compound & space group & method & AFM ordering temperature (T_N) [K] & T_ord (mean field) [K] & Curie–Weiss temperature [K] & magnon band width [meV] & largest spin-wave velocity [km s⁻¹] & slowest magnon speed [km s⁻¹] \\
\hline
cobalt metaphosphate & C2/c, #15 & r²SCAN+U & 16 & 22 & -1.0 & 5.5 & 1.4 & 0.80 \\